Ni<sub>3</sub>Hf<sub>3</sub>Sb<sub>4</sub> (space group No. 220)
functional: r2SCAN
d<sub>h</sub>: 0.0 pC/N
maximum shear piezoelectric coefficient: 19.5 pC/N
largest squared coupling factor of the thickness-shear mode: 6.0 %

SbB<sub>3</sub>O<sub>6</sub> (space group No. 5)
functional: r2SCAN
d<sub>h</sub>: 12.5 pC/N
lowest principal piezoelectric d coefficient (E ∥ polar axis): -3.5 pC/N
maximum shear piezoelectric coefficient: 26.8 pC/N
largest squared coupling factor of the thickness-shear mode: 15.7 %
piezoelectric sensing figure of merit of a clamped film: 5.08 GV/m